First-principles data

| compound | space group | functional | volume [Å³/atom] |
|---|---|---|---|
| H3P7O9 | P1 | r²SCAN | 19.5 |